First-principles data

Crystal, Case, Method, Remark, Weakest principal silicon-29 hyperfine coupling [MHz], Middle principal silicon-29 HFC value by magnitude [MHz], Largest-magnitude principal value of the ²⁹Si hyperfine tensor [MHz]
Si, "Zn substitutional complexed with an O interstitial (Zn_Si–O_i), charge -1, spin 1/2, about Cs symmetry, nucleus: Si with 1 O at 1.63 Å, 2 Si at 2.32 Å and 1 Zn at 2.48 Å, with the most spin", HSE06, the isotropic part lacks core polarization, -220, -222, -330